Computed values

DD-PBE0 on HSE06 geometries predicts that a defect pair of oxygen-site fluorine and hafnium-site lanthanum in o-hafnia (Pca2_1, no. 29) (charge +1, spin 1/2, on the O site with 3 Hf at a mean 2.10 Å, about C1 symmetry, nucleus: Hf with 7 O at 2.02 to 2.26 Å, 2.1 Å from the atom with the most spin) (remark: a lower, rearranged state exists; the electron may be partly the host's own) has an atomic spin population (Voronoi partitioning) of -0.012 electrons.